DFT results

Within MACE-MPA-0 (machine-learned potential), scandium indium oxide (ScInO3) in #148 is found to have an energy relative to the R3c order of -8.598 meV/atom.
ScAlO3 in R-3 (R3 order with 64% unlike pairs) was studied in HSEsol (remark: doubtful: it includes the strain energy of another functional's geometry), where its energy relative to the R3c order equals 20.46 meV/atom.
Within GGA-PBEsol, lithium bismuthate in #155 is found to have an energy relative to the R3c order of 19.25 meV/atom.
GaAlO3 in R-3 (R-3 order with 62% unlike pairs) was studied in LDA (remark: doubtful: it includes the strain energy of another functional's geometry), where its energy relative to the R3c order equals 14.35 meV/atom.